We ran MACE-MPA-0+D3(BJ) (machine-learned potential) on a two-dimensional structure of rhombohedral Mo4Se7S (R3m) (number of layers: 1) and found that its cleavage energy is 0.5 J/m².
We ran MACE-MPA-0+D3(BJ) (machine-learned potential) on a two-dimensional structure of hexagonal InGaSSe (P6_3mc) (2L) and found that its cleavage energy is 0.3 J/m².
When a two-dimensional structure of rhombohedral iron chloride (FeCl2) (R-3m) (2L) is calculated with rev-vdW-DF2, the cleavage energy is 0.2 J/m².
We ran rev-vdW-DF2 on a two-dimensional structure of orthorhombic lead selenide (PbSe) (Cmcm) (number of layers: 1) and found that its cleavage energy is 0.4 J/m².